CdHg2Zn2Se5 (Imm2), (100) surface, 8.3 Å film / PBEsol / calculated E_gap 0.86 eV